Simulation summary

We ran r2SCAN on HSE06 geometries on Ga on Ge's site next to S on Ge's site in diamond-cubic Ge (Fd-3m) (at the measured lattice, charge 0, spin 1/2, about C3v symmetry, nucleus: Ge with 4 Ge at 2.45 to 2.46 Å, 2.45 Å from the atom with the most spin, mean of 6 alike) (remark: the cell is far too small for this state; sensitive to the k-mesh; the isotropic part lacks core polarization) and found that its isotropic hyperfine coupling A_iso of the ⁷³Ge nucleus is -7.91 MHz and its anisotropic ⁷³Ge hyperfine coupling constant b (A∥ = a + 2b) is -0.45 MHz.
When *N2O → *N2 + *O on CH2CHCHCH2*-precovered Ru(0001), 2.0 CH2CHCHCH2* nm⁻² (1.02 nm² cell) is calculated with optB88-vdW//rev-vdW-DF2 (remark: not checked against measurements), the reaction energy relative to isolated adsorbed species, without coadsorbate interactions is -2.85 eV.
When the gas-phase dissociative ionization e⁻ + CoCp(CO)(NCMe) → CoCp(NCMe) + CO⁺ + 2 e⁻ (NCMe: acetonitrile) is calculated with PBE0-D3(BJ)//ωB97X-D3(BJ) (remark: not checked against measurements; the double hybrid and the other functionals disagree; a ground state's spin is unsure), the 0 K thermochemical limit for the reaction is 14.95 eV.
We ran r2SCAN on HSE06 geometries on the La–Y complex (LaZr–YHf) in ordered Hf0.5Zr0.5O2 (Pc) (polar orthorhombic phase, Hf and Zr in alternate (001) planes, charge -1, spin 1/2, about C1 symmetry, nucleus: Hf with 7 O at 2.01 to 2.34 Å, 2.06 Å from the atom with the most spin) (remark: this charge is never the stable one) and found that its Voronoi spin population of the atom is -0.010 electrons.
We ran HSE06 on Ti on the Mg site (TiMg) in ordered Mg0.5Zn0.5Se (P-4m2) (an ordered alloy) (remark: this method missed its lab check on levels) and found that its emission linewidth at room temperature for hole capture by the 0 charge state is 0.34 eV.
When Br on the O site (BrO) in β-Ga2O3 (C2/m) (threefold (two octahedral Ga neighbors) O site, charge +1) is calculated with HSE06, the nearest-neighbor Br–Ga distance is 2.39 angstrom, the spring constant for stretching between bromine and the closest gallium atom is 5.6 eV/Å², the Br–Ga distance (2nd to 3rd nearest Ga atoms) is 2.44 angstrom and the bond-stretching force constant between bromine and each of its 2nd to 3rd closest gallium atoms is 4.7 eV/Å².
When an unsupported (001) film with a thickness of 2.93 nm, made of TaAs (I41md) (20 atomic layers, unlike faces with the top one Ta-terminated, 300 K, current along the more conductive in-plane <100> axis) is calculated with PBEsol on rescaled r2SCAN geometries (remark: not checked against measurements), the Sharvin conductance per unit width is 9.32 G₀/nm, the specific ballistic conductance Gb/A is 0.248 ×10¹⁵ S/m², the ballistic conductance per unit area normalised by its bulk value is 6.12, the σ/σ_bulk (same constant τ) is 4.37 and the ratio of majority-spin to total ballistic conductance is 52 %.
When Rh on the C site (RhC) in HfC (Fm-3m) is calculated with optB86b-vdW on r2SCAN geometries (remark: not checked against measurements), the dissolution energy of Rh with bulk Rh and diamond as reference states is 4.88 eV.
When B on Ga's site next to interstitial Be in wurtzite GaN (P63mc) (charge +2, atom: Be with 4 N at 1.64 to 1.86 Å, 1 B at 1.89 Å and 3 Ga at 2.30 to 2.46 Å, part of the defect) is calculated with r2SCAN ΔSCF (remark: such values missed their lab check, which had only other elements), the ΔEB(Be 1s) relative to Be_Ga (q = -1) is 2.33 eV.
When the reaction O-H* + InMe2Cl → O-InMeCl* + CH4 (first ligand exchange) on bixbyite In2O3(111) with a bridging hydroxyl coverage of 3.4 OH/nm² (1.78 nm² cell) is calculated with transition-state theory on ωB97M-V//r2SCAN+rVV10 (remark: r2SCAN+rVV10 missed its lab check on barriers; a higher saddle may lie on the way), the log10 of the rate coefficient in s⁻¹ for crossing the barrier out of the adsorbed state at 100 °C is -7.1, the log10 of the rate coefficient in s⁻¹ for crossing the barrier out of the adsorbed state at 200 °C is -2.5, the log10 of the rate coefficient in s⁻¹ for crossing the barrier out of the adsorbed state at 300 °C is 0.4 and the log10 of the rate coefficient in s⁻¹ for crossing the barrier out of the adsorbed state at 400 °C is 2.5.
When the etch step (*Si)GeF3 + *Ge-F → *Si + *Ge + GeF4(g) (GeF4 leaving, with a neighbour's F; once the site has reacted with 2 F2) on Si0.5Ge0.5(100)-(2×1), with one F on each dimer atom (at the Ge that starts bonded to F at 1.70, F at 1.76, F at 1.76, F at 2.27 and Si at 2.37 Å, whose 2.37 Å bond breaks, 1.22 nm² cell) is calculated with HSE06-D3(BJ)//r2SCAN+rVV10 with a ωB97M-V cluster correction (remark: r2SCAN+rVV10 missed its lab check on barriers; a higher saddle may lie on the way; may include the relief of strain in an etched pit; one random arrangement of the alloy; the saddle covers only a later part of the step; the saddle covers only part of the step), the backward barrier from the surface-bound products is 0.55 eV.
We ran rev-vdW-DF2//r2SCAN+rVV10 on the reaction Ga* + 3 F* + 3 iPrOH(g) → Ga vacancy + Ga(OiPr)3(g) + 3 HF(g) at a top Ga atom (originally bonded to 5 F) on fivefold site of GaF3(01-12) (2.01 nm² cell) (remark: r2SCAN+rVV10 missed its lab check on which materials etch) and found that its overall reaction energy per atom removed is 4.33 eV.